DFT results

ZrTiTa10 (C2/m, monoclinic); GGA-PBEsol; average distance from Ti to its 8 nearest neighbors 2.871 angstrom; average distance from Zr to its 8 nearest neighbors 2.881 angstrom
Sc4TiVPd6 (C2/m); r²SCAN (remark: doubtful); average distance from Ti to its 8 nearest neighbors 2.740 angstrom; average distance from V to its 8 nearest neighbors 2.848 angstrom
Ti3NbCo4Ni2Al2 (Cm, monoclinic); r²SCAN; average distance from Ti to its 8 nearest neighbors 2.529 angstrom; average distance from Nb to its 8 nearest neighbors 2.556 angstrom